Within r²SCAN+D3(BJ), SbS [P-3m1] is found to have a cell parameter a of 3.953 angstrom, a c of 22.71 angstrom, a density of 4.987 g cm⁻³, a mean nearest-neighbour (NN) spacing of 2.734 angstrom, a d_min(S–first shell) of 2.667 angstrom and a maximum first-shell bond length around sulfur of 2.898 angstrom.